{"compound": "1T-ZrSe2", "space_group": "P-3m1", "system": "Mn on the Zr site (Mn_Zr)", "method": "r²SCAN+rVV10 with HSE06 band edges", "unpaired electrons (charge 0)": 3, "unpaired electrons (charge -1)": 4}
{"compound": "baddeleyite (ZrO2)", "system": "pair made of Y on the Zr site and Ca on the Zr site (Y_Zr–Ca_Zr)", "method": "HSE06 hybrid DFT", "remark": "the host may rearrange around Ca_Zr–Y_Zr(-1)", "metastable transition level above valence band (-1/-2) [eV]": 2.12, "metastable transition level below conduction band (-1/-2) [eV]": 3.09}
{"compound": "CaIr2ZnSi", "space_group": "P4/nmm", "system": "(112) surface, ending in Si over Ir", "method": "r2SCAN meta-GGA", "tensile surface stress averaged over directions [N/m]": 1.4}
{"compound": "NdIrSi", "space_group": "P213", "system": "(110) surface, ending in half a plane of Nd over NdIrSi", "method": "r2SCAN meta-GGA", "outer atoms move out from slab middle (Nd) [Å]": -0.38}
{"compound": "ZnAgAsS3", "space_group": "Cc", "system": "Ag and Zn on each other's sites, charge: 0", "method": "r2SCAN meta-GGA", "energy to exchange two nearby atoms [eV]": 0.57}
{"compound": "BeO", "space_group": "P42/mnm", "system": "S on O's site", "method": "r²SCAN with HSE06 band edges", "unpaired electrons (charge +3)": 1, "unpaired electrons (charge +1)": 1, "unpaired electrons (charge 0)": 0.00}
{"compound": "MoCoBa2O6(100)", "space_group": "Fm-3m", "system": "CoMoO4-terminated, with O beneath, from the bulk band edges", "method": "r²SCAN+U", "electron affinity [eV]": 4.1}
{"compound": "Nb3HfO6(21-34)", "space_group": "R-3", "system": "terminated by Hf0.5Nb0.5O2 (out of Nb3HfO6), with Hf0.5Nb2.5O4 (out of Nb3HfO6) and Nb3HfO6 beneath", "method": "r2SCAN meta-GGA", "surface energy [J/m2]": 1.4}
{"compound": "NiMgBaF6(10-10)", "space_group": "P-31c", "system": "terminated by Ni (out of MgNi), with a half layer of F, a half layer of F, Mg (out of MgNi) and Ba2F4 beneath", "method": "r²SCAN+U", "moment within spheres of topmost atoms (Ni) [μB]": 1.66}
{"compound": "MgO", "system": "pair made of a Mg vacancy and Al on the Mg site (V_Mg–Al_Mg)", "method": "PBE0", "transition level above valence band (+2/+1) [eV]": 0.39, "transition level above valence band (+1/0) [eV]": 0.83, "transition level above valence band (0/-1) [eV]": 1.11}
{"compound": "(Bi0.1Sb0.9)2Te3", "space_group": "R-3m", "system": "random alloy", "method": "r²SCAN+rVV10", "formation energy [eV/atom]": -0.1}
{"compound": "double perovskite Ba2YSbO6", "space_group": "Fm-3m", "system": "Si on Sb's site", "method": "r²SCAN with HSE06 band edges", "remark": "further charges may be stable", "transition level above valence band (0/-1) [eV]": 1.42, "transition level below conduction band (0/-1) [eV]": 4.31}
{"compound": "InTaP2O12S", "space_group": "Cc", "system": "H interstitial (H_i)", "method": "r²SCAN with HSE06 band edges", "unpaired electrons (charge +1)": 0.00, "unpaired electrons (charge 0)": 1, "unpaired electrons (charge -1)": 0.00}
{"compound": "InAgS2", "space_group": "Pna21", "system": "In on the S site (In_S), site at 0.09 0.13 0.38, multiplicity 4, Wyckoff letter a", "method": "r²SCAN with HSE06 band edges", "remark": "further charges may be stable", "transition level above valence band (+3/+1) [eV]": 0.50, "transition level below conduction band (+3/+1) [eV]": 1.10, "transition level above valence band (+1/0) [eV]": 1.43, "transition level below conduction band (+1/0) [eV]": 0.18}
{"compound": "TaAlO4", "space_group": "C2/m", "system": "neutral Al vacancy (V_Al), Al-rich", "method": "r2SCAN meta-GGA", "unrelaxed formation energy [eV]": 15.05, "change of net moment [μB]": 1}
{"compound": "(Ag0.375Cu0.625)2CdGeS4", "space_group": "Pmn21", "system": "random alloy", "method": "r2SCAN meta-GGA", "volume [Å³/atom]": 21}